- tetragonal GaIn3Y4 (space group No. 123): r²SCAN unscreened intraband plasma energy 3.57 eV, lowest of the three principal unscreened plasma energies 3.12 eV, first (lowest) plasmon energy 12.73 eV, −ε′/ε″ (633 nm) 0.11, solar absorptance α_s (opaque) 39 %, visible transmittance T_vis at a film thickness of 10 nm 18 %
- cubic Mo2Y (space group No. 227): r²SCAN elastic shear modulus 44.7 GPa, elastic modulus 122 GPa, Poisson ratio 0.36, ρ 7.87 g/cm^3, bulk modulus 147 GPa, universal anisotropy index (5G_V/G_R + K_V/K_R − 6) 0.09
- litidionite (CuNaKSi4O10): r²SCAN minimum silicon–oxygen bond distance d_min 1.58 Å, minimum copper–oxygen bond distance d_min 1.95 Å, minimum sodium–oxygen bond distance d_min 2.41 Å, minimum potassium–oxygen bond distance d_min 2.66 Å
- triclinic C4H4O5N (space group No. 2): r2SCAN+rVV10 m_e* (3° from [1−10]) 6.7 m_0, m_e* (8° from [110]) 14 m_0
- monoclinic Pd3RhLa6 (space group No. 14): r²SCAN Pd 4d PDOS per atom integrated over occupied states 9.2, occupied Pd 4d band center relative to the Fermi level -3.57 eV
- tetragonal InMgSr2 (space group No. 123): r²SCAN unscreened intraband plasma energy 3.48 eV, lowest of the three principal unscreened plasma energies 2.67 eV, first (lowest) plasmon energy 9.90 eV, −ε′/ε″ (633 nm) 0.37, solar absorptance α_s (opaque) 36 %, visible transmittance T_vis at a film thickness of 10 nm 30 %
- CeBS3 (space group Pna21): r²SCAN average Bader charge of Ce 1.95 e, average Bader charge of B 1.77 e, average Bader charge of S -1.24 e
- orthorhombic CuLi2Br2Cl (space group No. 36): HSE06 calculated band gap 4.09 eV